an O vacancy with added Cl near the interface of amorphous SiO2 on amorphous InGaZnO4 (model 2), 1.7 Å into the amorphous SiO2 from interface 1 by DFT (r2SCAN) (remark: one site in one model; not checked against measurements) → detachment energy of chlorine as a free atom, with the charge state staying at 0 3.18 eV